Compound	Symmetry	System	Theory	Result	experiment
Al4 Ba1	I4/mmm	-	DFT (LDA)	unit-cell parameter a 4.477 Å; unit cell dimension c 11.18 Å; mass density 3.635 g/cm³; average nearest-neighbor distance ⟨dNN⟩ 2.815 Å; distance from barium to the closest atom in its first coordination shell 3.431 Å; d_max from Ba to its first coordination shell 3.581 Å	a = 4.53 Å (tetragonal), density 3.54 g/cm³ (X-ray density)
ordered Sb₂Se₀.₇₅Te₀.₂₅	P3m1	-	DFT-PBEsol	V/N 28.0 Å^3/atom	-
In1 N3 Sc2	Immm	-3% uniaxial strain along [010]	PET-OMAD-S+D3(BJ) (machine-learned potential)	strain energy Es 10.83 meV/atom; uniaxial normal stress (compression negative) -10.66 GPa	-
CuScO2	P4/mmm	-	DFT-PBEsol	E_form -1.90 eV/atom	-